TaV2CAs [Cmcm] by DFT (r2SCAN) → calculated band gap 0.00 eV
CsMnSbO4 [P4/nmm] by r2SCAN+U → density 5.78 g/cm³, energy above competing phases 81 meV/atom
Mn2ZnP2 [P-4m2], transition: Curie by r2SCAN linear response → Curie-Weiss temperature by linear response -2026 K
SrNi5GeSi2 [Cmcm] by DFT (r2SCAN) → density 6.56 g/cm³, energy above competing phases -13 meV/atom, cohesive energy 4.80 eV/atom, states at Fermi level 0.45 per eV per atom
Zr5RuSn2 [I4/mcm] by DFT (r2SCAN) → formation energy -0.53 eV/atom
sulfur dioxide (SO2) [Aea2] by r2SCAN+rVV10 → shear modulus 6 GPa, Young's modulus 16 GPa
FeNbO4 [C2/m] by r2SCAN+rVV10 → largest atomic moment 3.80 μB, magnetisation 0.00 T, lead of parallel spins over the best other order -131 meV per magnetic atom
LiCuGa2Se4 [I-4] by r2SCANh → volume 22.3 Å³/atom